DFT results

Task: estimate the r2SCAN with spin–orbit coupling result for intermetallic NbV2Mn3 (space group P4/mmm).
Answer: magnetocrystalline anisotropy K 0.39 MJ/m³ and magnetic anisotropy energy (MAE) 0.041 meV per magnetic atom

Q: What does r2SCAN+rVV10 give for TiO2(100) [P4_2/mnm] with a TaO2(110) overlayer?
A: The interface dipole is -1.52 eV.

Task: estimate the r2SCAN+rVV10 result for the interface between Pb(111) and Mo2C(101).
Answer: ideal work of separation 1.92 J/m2, work of adhesion W_ad (at most 2γ_metal) 0.93 J/m2 and contact angle 0 degrees

Task: estimate the r²SCAN result for intermetallic LaPd5Au2 (space group I4/mmm).
Answer: V_zz at the Au nucleus -0.37 ×10²¹ V/m² and Au-site field-gradient asymmetry parameter 0.00

Task: estimate the r2SCAN with spin–orbit coupling result for holes in BiAlTeO6 (space group P-31c).
Answer: maximum S²σ/τ at 300 K 9.9 ×10¹⁰ W/(m K² s)

Task: estimate the r2SCAN+rVV10 result for a-Sb21Se60Te19.
Answer: ⟨CN⟩ 2.325

Task: estimate the r2SCAN+rVV10 with HSE06 band edges result for the single-layer Bi2Te3/W(110) interface (remark: the sheet didn't stay whole; this method failed a lab check: a barrier's change between two contacts, against spectra).
Answer: Schottky barrier Φ_n -0.272 eV and Schottky barrier Φ_p 0.71 eV

Task: estimate the r2SCAN+rVV10 result for terbium bromide (TbBr) (space group R-3m).
Answer: d_NN(Tb–Br) 2.90 Å

Task: estimate the r²SCAN result for a neutral Si vacancy in CaAl2SiO6 (space group Cc) (Si-rich).
Answer: defect formation energy 12.59 eV

Q: What does r²SCAN give for Zr6IrPd5 (space group Immm)?
A: The V_zz at the Ir nucleus is 3.35 ×10²¹ V/m², the Ir-site field-gradient asymmetry parameter is 0.31, the unsigned quadrupole coupling constant (QCC) of Ir is 66.0 MHz and the Ir NQR frequency ν_NQR (highest line) is 33.5 MHz.

Q: What does r²SCAN give for the 197Au Mössbauer effect in intermetallic CaAuZn2 (space group Cmcm)?
A: The Au quadrupole splitting is -1.58 mm/s, the V_zz at the Au nucleus is -14.6 ×10²¹ V/m² and the Au-site field-gradient asymmetry parameter is 0.34.

Task: estimate the r²SCAN result for Y3RuIr2In2Sn (space group Amm2).
Answer: Ru-site field-gradient asymmetry parameter 0.19, V_zz at the Ir nucleus 30.0 ×10²¹ V/m² and Ir-site field-gradient asymmetry parameter 0.28

Task: estimate the r2SCAN with spin–orbit coupling result for intermetallic La6FeGa2 (space group P-62m).
Answer: orbital magnetic moment of iron with spins along c 0.040 μB and Fe orbital moment for magnetization along [120] 0.040 μB

Q: What does r2SCAN with spin–orbit coupling give for Sc3MnB7 (space group Cmcm)?
A: The μ_orb of Mn (spins ∥ a) is 0.011 μB.

Q: What does HSE06+D3 give for spinel FeV2O4 (remark: D3 may have made this false)?
A: The computed minimum direct band gap is 2.27 eV.

Q: What does r²SCAN give for intermetallic Ba8PtAu2Zn (space group P2/m)?
A: The V_zz at the Pt nucleus is -7.40 ×10²¹ V/m², the Pt-site field-gradient asymmetry parameter is 0.40, the V_zz at the Au nucleus is 2.28 ×10²¹ V/m², the Au-site field-gradient asymmetry parameter is 0.57, the unsigned quadrupole coupling constant (QCC) of Au is 30.1 MHz and the Au NQR frequency ν_NQR (highest line) is 15.9 MHz.

Task: estimate the r2SCAN with spin–orbit coupling result for Bi4SiSe7 (space group P-3m1) (remark: The undoped crystal's own electrons and holes change the coefficient by 10 μV/K or more up to 10¹⁹ per cm³ at 300 K, up to 10²⁰ at 600 K and up to 10²¹ at 900 K, and the second set's often at heavier doping and lower temperature too. Those values, of which some even have their sign reversed, hang on the gap, and on giving electrons and holes the same relaxation time. r2SCAN usually makes a gap too narrow. HSE06 gives these bands a gap of 0.22 eV).
Answer: undoped thermopower at 300 K with ∇T along c 68 μV/K, undoped thermopower at 600 K with ∇T along c 143 μV/K and undoped thermopower at 900 K with ∇T along c 133 μV/K

Task: estimate the r2SCAN+rVV10 result for the 197Au Mössbauer effect in intermetallic Pt2AuBi8 (space group C2/m).
Answer: Au quadrupole splitting -2.36 mm/s, V_zz at the Au nucleus -22.0 ×10²¹ V/m² and Au-site field-gradient asymmetry parameter 0.26

Q: What does r2SCAN+rVV10 give for InP(100) with a MgSiAs2(001) overlayer, lattice match 2?
A: The work of separation W_sep is 2.10 J/m2 and the interface dipole is -0.05 eV.

Task: estimate the r2SCAN with spin–orbit coupling result for intermetallic Fe7Co (space group Pmmm).
Answer: magnetocrystalline anisotropy K 0.26 MJ/m³, magnetic anisotropy energy (MAE) 0.019 meV per magnetic atom, magnetocrystalline anisotropy field μ₀H_A 0.26 T, magnetic hardness parameter κ 0.23 and theoretical limit of the magnetic energy product (BH)_max 476 kJ/m³

Task: estimate the r2SCAN+rVV10 result for Ba2RhSn (space group R3m).
Answer: V_zz at the Rh nucleus 9.76 ×10²¹ V/m², Rh-site field-gradient asymmetry parameter 0.09, V_zz at the Sn nucleus 14.4 ×10²¹ V/m² and Sn-site field-gradient asymmetry parameter 0.04

Task: estimate the r2SCAN+rVV10 result for cadmium zinc telluride (CdZn2Te3) (space group Cc).
Answer: root-mean-square displacement of tellurium atoms along a at 298 K 0.113 Å, u_rms(Te) along b at 298 K 0.112 Å and rms displacement of Te along c at 298 K 0.113 Å

Task: estimate the r2SCAN+rVV10 shifted to the HSE06 gap result for rubidium iron selenide (Rb3FeSe4) (space group C2).
Answer: n_∞ 2.23, electronic contribution to the dielectric constant 4.99, index of refraction at 589 nm 2.52, Δn(λ → ∞) 0.375, optical anisotropy Δn (589 nm) 0.539 and photon energy at which the direct absorption coefficient reaches 1 μm⁻¹ 1.78 eV

Q: What does r2SCAN with spin–orbit coupling give for vanadium oxide (V2O3) (space group Pbca)?
A: The magnetocrystalline anisotropy K is 0.33 MJ/m³ and the magnetic anisotropy energy (MAE) is 0.051 meV per magnetic atom.

Task: estimate the r2SCAN with spin–orbit coupling result for CoPt4 (space group I4/mmm).
Answer: orbital magnetic moment of cobalt with spins along c 0.087 μB and μ_orb of Co (spins ∥ a) 0.053 μB

Task: estimate the r²SCAN result for the 193Ir Mössbauer effect in intermetallic LaIrPd2Al4 (space group R-3m).
Answer: Ir quadrupole splitting 0.23 mm/s, V_zz at the Ir nucleus 1.48 ×10²¹ V/m² and Ir-site field-gradient asymmetry parameter 0.00

Q: What does r²SCAN give for intermetallic WFe14Al (space group P4/mmm)?
A: The K/μ is 2.94.

Task: estimate the r2SCAN+U result for A-site-ordered perovskite PrCu3Fe4O12 (at 600 K).
Answer: phonon frequency at which cumulative κ_lat reaches 50% of the total 66 cm-1 and phonon frequency at which cumulative κ_lat reaches 90% of the total 206 cm-1

Task: estimate the r2SCAN+rVV10 with HSE06 band edges result for Bi2GeTe4(0001) on WSe2(0001) (remark: this method missed its lab check).
Answer: valence band lineup (Bi2GeTe4 measured from WSe2) -0.04 eV and conduction band lineup (Bi2GeTe4 measured from WSe2) -1.32 eV

Q: What does r2SCAN+U give for SrBiMnFeO6 (space group R3)?
A: The maximum phonon gap is 69 cm-1.

Q: What does r²SCAN give for Ba3Pt8Au (space group R3m)?
A: The V_zz at the Au nucleus is -3.08 ×10²¹ V/m², the Au-site field-gradient asymmetry parameter is 0.00, the unsigned quadrupole coupling constant (QCC) of Au is 40.7 MHz and the Au NQR frequency ν_NQR (highest line) is 20.4 MHz.

Task: estimate the r2SCAN+rVV10 result for rubidium holmium neptunium selenide (Rb2Ho2NpSe6) (space group C2/m) (remark: 4f levels left out).
Answer: ΔH_f (incl. SOC) -1.914 eV atom⁻¹